## the gas-phase protolysis YCp3 + CH3OH → Y(CH3O)Cp2 + CpH
transition-state theory with Eckart tunneling on PBE0-D3(BJ)//ωB97X-D3(BJ) results
remark: the same calculation in ωB97M-V missed its lab check on rates
log10 of the rate constant in cm³ molecule⁻¹ s⁻¹ (100 °C, high-pressure limit): -13.8
log10 of the rate constant in cm³ molecule⁻¹ s⁻¹ (200 °C, high-pressure limit): -13.8
log10 of the rate constant in cm³ molecule⁻¹ s⁻¹ (300 °C, high-pressure limit): -13.8
log10 of the rate constant in cm³ molecule⁻¹ s⁻¹ (400 °C, high-pressure limit): -13.7

## gas-phase ligand exchange between ScBr<sub>3</sub> and SiCl(CH<sub>3</sub>)<sub>3</sub> to form ScBr<sub>2</sub>Cl and SiBr(CH<sub>3</sub>)<sub>3</sub>
transition-state theory with Eckart tunneling on r²SCAN-D4//ωB97X-D3(BJ) results
remark: not checked against measurements; overstated, as the saddle lies below the reactants
log10 of the rate constant in cm³ molecule⁻¹ s⁻¹ (100 °C, high-pressure limit): -15.4
log10 of the rate constant in cm³ molecule⁻¹ s⁻¹ (200 °C, high-pressure limit): -15.4
log10 of the rate constant in cm³ molecule⁻¹ s⁻¹ (300 °C, high-pressure limit): -15.4
log10 of the rate constant in cm³ molecule⁻¹ s⁻¹ (400 °C, high-pressure limit): -15.3

## the gas-phase ligand exchange Ti(CH3)2Cp2 + AlCl3 → Ti(CH3)2CpCl + AlCpCl2
transition-state theory with Eckart tunneling on ωB97M-V//ωB97X-D3(BJ) results
remark: not checked against measurements; a lower saddle may exist
log10 of the rate constant in cm³ molecule⁻¹ s⁻¹ (100 °C, high-pressure limit): -18.5
log10 of the rate constant in cm³ molecule⁻¹ s⁻¹ (200 °C, high-pressure limit): -17.7
log10 of the rate constant in cm³ molecule⁻¹ s⁻¹ (300 °C, high-pressure limit): -17.2
log10 of the rate constant in cm³ molecule⁻¹ s⁻¹ (400 °C, high-pressure limit): -16.9

## the gas-phase protolysis WO2Cl2 + HN(CH3)2 → WO2(N(CH3)2)Cl + HCl
transition-state theory with Eckart tunneling on CCSD(T)//ωB97X-D3(BJ) results
remark: the same calculation in ωB97M-V missed its lab check on rates; its basis overbinds saddles with such heavy atoms, so the barrier is probably too low
log10 of the rate constant in cm³ molecule⁻¹ s⁻¹ (100 °C, high-pressure limit): -19.3
log10 of the rate constant in cm³ molecule⁻¹ s⁻¹ (200 °C, high-pressure limit): -18.3
log10 of the rate constant in cm³ molecule⁻¹ s⁻¹ (300 °C, high-pressure limit): -17.6
log10 of the rate constant in cm³ molecule⁻¹ s⁻¹ (400 °C, high-pressure limit): -17.1

## gas-phase abstraction Mo(PhEt)2 + CH3 → Mo(cyclo[C(CHCH3)CHCHCHCHCH])(PhEt) + CH4, PhEt: ethylbenzene
transition-state theory with Eckart tunneling on ωB97M-V//ωB97X-D3(BJ) results
remark: not checked against measurements
log10 of the rate constant in cm³ molecule⁻¹ s⁻¹ (100 °C, high-pressure limit): -18.3
log10 of the rate constant in cm³ molecule⁻¹ s⁻¹ (200 °C, high-pressure limit): -17.3
log10 of the rate constant in cm³ molecule⁻¹ s⁻¹ (300 °C, high-pressure limit): -16.5
log10 of the rate constant in cm³ molecule⁻¹ s⁻¹ (400 °C, high-pressure limit): -15.9

## oxidative addition reaction Pt(CH<sub>2</sub>CHCH<sub>2</sub>)<sub>2</sub> + CH<sub>4</sub> → PtH(CH<sub>2</sub>CHCH<sub>2</sub>)<sub>2</sub>(CH<sub>3</sub>) in the gas phase
transition-state theory with Eckart tunneling on CCSD(T)//ωB97X-D3(BJ) results
remark: the same calculation in ωB97M-V missed its lab check on rates; may be far slower at low pressure; its basis overbinds saddles with such heavy atoms, so the barrier is probably too low
log10 of the rate constant in cm³ molecule⁻¹ s⁻¹ (100 °C, high-pressure limit): -37.1
log10 of the rate constant in cm³ molecule⁻¹ s⁻¹ (200 °C, high-pressure limit): -31.9
log10 of the rate constant in cm³ molecule⁻¹ s⁻¹ (300 °C, high-pressure limit): -28.4
log10 of the rate constant in cm³ molecule⁻¹ s⁻¹ (400 °C, high-pressure limit): -26.0

## gas-phase silylation Mo(CH2CHCH2)Cp(CO)2 + Si2Cl6 → Mo(SiCl3)Cp(CO)2 + SiCl3CH2CHCH2
transition-state theory with Eckart tunneling on PBE0-D3(BJ)//ωB97X-D3(BJ) results
remark: not checked against measurements
log10 of the rate constant in cm³ molecule⁻¹ s⁻¹ (100 °C, high-pressure limit): -40.7
log10 of the rate constant in cm³ molecule⁻¹ s⁻¹ (200 °C, high-pressure limit): -35.6
log10 of the rate constant in cm³ molecule⁻¹ s⁻¹ (300 °C, high-pressure limit): -32.2
log10 of the rate constant in cm³ molecule⁻¹ s⁻¹ (400 °C, high-pressure limit): -29.8

## oxidative addition reaction MoCl<sub>4</sub> + Cl<sub>2</sub> → MoCl<sub>6</sub> in the gas phase
transition-state theory with Eckart tunneling on PW6B95-D3(BJ)//ωB97X-D3(BJ) results
remark: the same calculation in ωB97M-V missed its lab check on rates; needs a change of spin, so may be far slower; may be far slower at low pressure; a path in another spin may be far faster
log10 of the rate constant in cm³ molecule⁻¹ s⁻¹ (100 °C, triplet path, high-pressure limit): -23.0
log10 of the rate constant in cm³ molecule⁻¹ s⁻¹ (200 °C, triplet path, high-pressure limit): -20.9
log10 of the rate constant in cm³ molecule⁻¹ s⁻¹ (300 °C, triplet path, high-pressure limit): -19.6
log10 of the rate constant in cm³ molecule⁻¹ s⁻¹ (400 °C, triplet path, high-pressure limit): -18.6

## gas-phase ligand exchange between InH(CH<sub>3</sub>)<sub>2</sub> and SiH<sub>4</sub> to form InH<sub>2</sub>(CH<sub>3</sub>) and SiH<sub>3</sub>CH<sub>3</sub>
transition-state theory with Eckart tunneling on PBE0-D3(BJ)//ωB97X-D3(BJ) results
remark: not checked against measurements
log10 of the rate constant in cm³ molecule⁻¹ s⁻¹ (100 °C, high-pressure limit): -30.0
log10 of the rate constant in cm³ molecule⁻¹ s⁻¹ (200 °C, high-pressure limit): -26.5
log10 of the rate constant in cm³ molecule⁻¹ s⁻¹ (300 °C, high-pressure limit): -24.2
log10 of the rate constant in cm³ molecule⁻¹ s⁻¹ (400 °C, high-pressure limit): -22.5

## gas-phase abstraction Sc(MeCp)3 + CH3 → Sc(cyclo[C(CH2)CHCHCHCH])(MeCp)2 + CH4
transition-state theory with Eckart tunneling on PBE0-D3(BJ)//ωB97X-D3(BJ) results
remark: not checked against measurements
log10 of the rate constant in cm³ molecule⁻¹ s⁻¹ (100 °C, high-pressure limit): -16.0
log10 of the rate constant in cm³ molecule⁻¹ s⁻¹ (200 °C, high-pressure limit): -15.5
log10 of the rate constant in cm³ molecule⁻¹ s⁻¹ (300 °C, high-pressure limit): -15.1
log10 of the rate constant in cm³ molecule⁻¹ s⁻¹ (400 °C, high-pressure limit): -14.8

## the gas-phase oxidative addition IrCp + CH3OH → IrH(CH3O)Cp
transition-state theory with Eckart tunneling on r²SCAN-D4//ωB97X-D3(BJ) results
remark: the same calculation in ωB97M-V missed its lab check on rates; needs a change of spin, so may be far slower; another path, which needs no crossing of spins, may set the rate; overstated, as the saddle lies below the reactants; may be far slower at low pressure; strong spin-orbit coupling is left out
log10 of the rate constant in cm³ molecule⁻¹ s⁻¹ (100 °C, singlet path, high-pressure limit): -9.4
log10 of the rate constant in cm³ molecule⁻¹ s⁻¹ (200 °C, singlet path, high-pressure limit): -9.3
log10 of the rate constant in cm³ molecule⁻¹ s⁻¹ (300 °C, singlet path, high-pressure limit): -9.3
log10 of the rate constant in cm³ molecule⁻¹ s⁻¹ (400 °C, singlet path, high-pressure limit): -9.4

## homogeneous gas reaction Nb(CH<sub>3</sub>)<sub>3</sub>Cl<sub>2</sub> + NH<sub>2</sub> → Nb(CH<sub>2</sub>)(CH<sub>3</sub>)<sub>2</sub>Cl<sub>2</sub> + NH<sub>3</sub> (abstraction route)
transition-state theory with Eckart tunneling on PW6B95-D3(BJ)//ωB97X-D3(BJ) results
remark: not checked against measurements
log10 of the rate constant in cm³ molecule⁻¹ s⁻¹ (100 °C, high-pressure limit): -14.4
log10 of the rate constant in cm³ molecule⁻¹ s⁻¹ (200 °C, high-pressure limit): -14.1
log10 of the rate constant in cm³ molecule⁻¹ s⁻¹ (300 °C, high-pressure limit): -13.8
log10 of the rate constant in cm³ molecule⁻¹ s⁻¹ (400 °C, high-pressure limit): -13.5

## gas-phase ligand exchange BBr3 + Al(N(CH3)2)3 → BBr2N(CH3)2 + Al(N(CH3)2)2Br
transition-state theory with Eckart tunneling on PBE0-D3(BJ)//ωB97X-D3(BJ) results
remark: not checked against measurements; in ωB97M-V at 300 °C it's limited by collisions, so only an upper bound; overstated, as the saddle lies below the reactants; the pair may be trapped as a complex
log10 of the rate constant in cm³ molecule⁻¹ s⁻¹ (100 °C, high-pressure limit): -9.7
log10 of the rate constant in cm³ molecule⁻¹ s⁻¹ (200 °C, high-pressure limit): -9.6
log10 of the rate constant in cm³ molecule⁻¹ s⁻¹ (300 °C, high-pressure limit): -9.6
log10 of the rate constant in cm³ molecule⁻¹ s⁻¹ (400 °C, high-pressure limit): -9.5

## the gas-phase protolysis VOCl3 + N2H4 → VO(NH2NH)Cl2 + HCl
transition-state theory with Eckart tunneling on PW6B95-D3(BJ)//ωB97X-D3(BJ) results
remark: the same calculation in ωB97M-V missed its lab check on rates; overstated, as the saddle lies below the reactants
log10 of the rate constant in cm³ molecule⁻¹ s⁻¹ (100 °C, high-pressure limit): -14.0
log10 of the rate constant in cm³ molecule⁻¹ s⁻¹ (200 °C, high-pressure limit): -14.3
log10 of the rate constant in cm³ molecule⁻¹ s⁻¹ (300 °C, high-pressure limit): -14.4
log10 of the rate constant in cm³ molecule⁻¹ s⁻¹ (400 °C, high-pressure limit): -14.5

## gas-phase ligand exchange between RuOF<sub>4</sub> and Al(C<sub>2</sub>H<sub>5</sub>)<sub>3</sub> to form RuO(C<sub>2</sub>H<sub>5</sub>)F<sub>3</sub> and Al(C<sub>2</sub>H<sub>5</sub>)<sub>2</sub>F
transition-state theory with Eckart tunneling on PW6B95-D3(BJ)//ωB97X-D3(BJ) (ωB97X-V for some structures) results
remark: not checked against measurements; overstated, as the saddle lies below the reactants
log10 of the rate constant in cm³ molecule⁻¹ s⁻¹ (100 °C, high-pressure limit): -9.6
log10 of the rate constant in cm³ molecule⁻¹ s⁻¹ (200 °C, high-pressure limit): -9.7
log10 of the rate constant in cm³ molecule⁻¹ s⁻¹ (300 °C, high-pressure limit): -10.3
log10 of the rate constant in cm³ molecule⁻¹ s⁻¹ (400 °C, high-pressure limit): -11.0

## vapor-phase conversion of Ga(CH<sub>3</sub>)<sub>3</sub> to Ga(CH<sub>3</sub>CH(CH<sub>3</sub>)O)(CH<sub>3</sub>)<sub>2</sub> by protonolysis with CH<sub>3</sub>CH(CH<sub>3</sub>)OH (byproduct CH<sub>4</sub>)
transition-state theory with Eckart tunneling on PBE0-D3(BJ)//ωB97X-D3(BJ) results
remark: the same calculation in ωB97M-V missed its lab check on rates
log10 of the rate constant in cm³ molecule⁻¹ s⁻¹ (100 °C, high-pressure limit): -18.4
log10 of the rate constant in cm³ molecule⁻¹ s⁻¹ (200 °C, high-pressure limit): -17.8
log10 of the rate constant in cm³ molecule⁻¹ s⁻¹ (300 °C, high-pressure limit): -17.3
log10 of the rate constant in cm³ molecule⁻¹ s⁻¹ (400 °C, high-pressure limit): -17.0